With TASK, we obtain for a Ge dangling bond (backed by two Ge and one Si) with N in place of the Ge near the interface of SiO2 on relaxed Si0.25Ge0.75(001) (0.5 Å into the Si0.25Ge0.75 from interface 2) (remark: one site in one model; the same calculation in HSE06 missed its lab check) an E_t − E_v (-1/-2), Si0.25Ge0.75 of 0.56 eV.